Computed values

Ca$_{3}$Ga$_{2}$P$_{4}$ in C2/c was studied in HSE06 hybrid DFT, where its calculated min. direct gap equals 1.79 eV.